First-principles data

Q: What does ωB97M-V with measured sublimation enthalpies and rev-vdW-DF2's formation energy of the solid give for the reaction Cu(acac)2(g) + 4 Al(CH3)3(g) → CuAl2(s) + 2 Al(acac)(CH3)2(g) + 8/3 CH3CCH(g) + 20/3 H2(g) (acac: acetylacetonate) (remark: this method missed its lab check)?
A: The reaction enthalpy at 298 K is 1.70 eV.

Q: What does r2SCAN meta-GGA give for the nitrogen-on-oxygen substitutional defect in amorphous indium-gallium-zinc oxide (In:Ga:Zn molar ratio of 3:2:1) (charge -1, as a nitride ion, with N bonded to Ga at 1.94 Å, Ga at 1.99 Å, In at 2.09 Å, In at 2.15 Å) (remark: a learned potential made the glass)?
A: The highest harmonic vibrational frequency of the defect atoms (host fixed) is 661 cm^-1 and the Bader charge on that N atom is -1.56 e.

Q: What does PBE0-D3(BJ)/SMD//B3LYP-D4 give for HF$_{2}$⁻-mediated Si–O bond breaking with NH$_{4}$⁺ participation in the SiO$_{2}$ model compound SiF$_{3}$-OSi(OH)$_{3}$ in water (associative reaction path, 1 M etchant as a preformed complex, 3 added explicit waters) (remark: this method missed its lab check)?
A: The Gibbs free energy barrier at 25 °C (largest rise from the reactants or any preceding minimum) is 27.7 kJ/mol and the log10 of the per-bond transition state theory rate in s⁻¹ at 25 °C with 1 M preformed etchant complex is 7.9.

Task: estimate the r2SCAN meta-GGA result for an O atom (bonded to 4 Zn; 3.02 Å from the defect) at an O vacancy (charge 0; the missing O was bonded to 1 In and 3 Zn; nearest metals Zn at 1.7 Å, Zn at 1.8 Å, Zn at 2.1 Å, In at 2.2 Å and Zn at 2.9 Å) in In-Zn-O in the amorphous phase (In:Zn at. ratio 1:5) (remark: such values missed their lab check; a learned potential made the glass; it may ionize in a larger cell).
Answer: ¹⁷O quadrupole coupling constant (C_Q) -2.63 MHz and asymmetry η$_{Q}$ of the quadrupole coupling tensor 0.65

Task: estimate the r2SCAN+rVV10 result for the TMA precursor adsorbed on bare Cu(100) (coverage 0.99 × 10¹⁴ cm⁻², molecular state).
Answer: sum of the net atomic Bader charges over the adsorbate 0.13 e and ΔΦ -0.37 eV

Task: estimate the HSE06 hybrid DFT result for the Be$_{\mathrm{Si}}$ defect in alpha-quartz silica.
Answer: emission FWHM at 300 K for electron capture in charge state -1 0.95 eV

Task: estimate the rev-vdW-DF2 result for AlCpI adsorbed on Al/Ni-terminated NiAl(110) (remark: some starts fell apart, so it may be short-lived).
Answer: Bader net charge Q$_{ads}$ 0.27 e, change in work function due to adsorption of one adsorbate per 0.94 nm² -0.38 eV and highest-frequency harmonic mode of the adsorbate 3138 cm^-1

Q: What does r2SCAN+rVV10//rev-vdW-DF2 give for Br atom transfer from adsorbed AlH$_{3}$Br to the Al-terminated Al$_{3}$Ti(110) surface, leaving AlH$_{3}$* (remark: the same calculation in rev-vdW-DF2 missed its lab check)?
A: The activation energy from the adsorbed reactant is 0.39 eV.